With r2SCAN+rVV10, we obtain for a surface Al atom (bonded to 3 O, and to O of the adsorbate; 0.3 Å above the adsorbate-free surface's top heavy atom) beside intact adsorbed acetylacetone (enol) on clean α-Al2O3(0001) surface (θ = 0.73 nm⁻²) (remark: at best metastable, as a reacted form is lower) a minimum Al–O bond length of 1.71 Å, a maximum Al–O bond length of 1.73 Å and an Al(surface)-O(adsorbate) bond distance of 1.92 Å.